First-principles data

According to r2SCAN+D3(BJ), Al3GaTeSe3 (space group Cm) (remark: doubtful) has a mean electron mass of 0.41 electron masses.
At the HSE level, Ag2InYBa2S2Se4 (space group C2/m) shows a mean electron mass of 0.24 electron masses.
At the HSE level, the francium sodium aluminum chloride Fr2NaAlCl6 (space group Fm-3m) shows a mean electron mass of 0.41 electron masses.
At the r²SCAN level, GaAl4As4Sb (space group Cm) shows a mean electron mass of 0.11 electron masses.